{"formula": "Pa₄PuO₁₀", "sg": "R-3m", "xc": "r2SCAN meta-GGA", "sizes of spin moments (with spin-orbit coupling, Pa) [μB]": 0.24, "sizes of spin moments (with spin-orbit coupling, Pu) [μB]": 4.25, "net spin moment (with spin-orbit coupling) [μB per formula unit]": 4.80}